DFT results

Compound & Space group & Case & Theory & Remark & Result \\
\hline
magnesium tin oxide MgSn2O3 & Pnma, orthorhombic & self-trapped electron & r²SCAN & no self-trapped carrier was found & stabilisation energy of the self-trapped state 0.00 eV \\
magnesium beryllium telluride MgBe2Te3 & Cc, monoclinic & self-trapped hole & r2SCAN+rVV10 & no self-trapped carrier was found & stabilisation energy of the self-trapped state 0.00 eV \\
β-CaB4O7 & - & self-trapped electron & r²SCAN & - & stabilisation energy of the self-trapped state 0.42 eV; energy level below the conduction band minimum 1.21 eV; energy cost of the lattice distortion 0.79 eV; migration barrier 0.13 eV \\
Sn(SeO3)2 & P2_1/c, monoclinic & self-trapped electron & r²SCAN & - & stabilisation energy of the self-trapped state 0.60 eV; energy level below the conduction band minimum 3.10 eV; energy cost of the lattice distortion 2.50 eV \\
calcium magnesium oxide Ca2MgO3 & P-3m1, trigonal & self-trapped hole & r²SCAN & - & stabilisation energy of the self-trapped state 0.40 eV; Et − Ev 1.53 eV; energy cost of the lattice distortion 1.13 eV \\
ordered AgIn0.5Ga0.5S2 & I-4, tetragonal & self-trapped electron & r²SCAN & no self-trapped carrier was found & stabilisation energy of the self-trapped state 0.00 eV \\
potassium protactinium tin sulfide K3PaSn2S6 & C2/m, monoclinic & self-trapped hole & r2SCAN+rVV10 & no self-trapped carrier was found & stabilisation energy of the self-trapped state 0.00 eV \\
Cu2BeSiSe4 & I-42m & self-trapped electron & r²SCAN & no self-trapped carrier was found & stabilisation energy of the self-trapped state 0.00 eV \\